DFT results

Ti2Fe3Sb2 (R3m) by r2SCAN => shear elastic modulus 87 GPa, Young modulus 196 GPa
zinc-blende beryllium polonide by r2SCAN+rVV10 => shear elastic modulus 35 GPa, Young modulus 85 GPa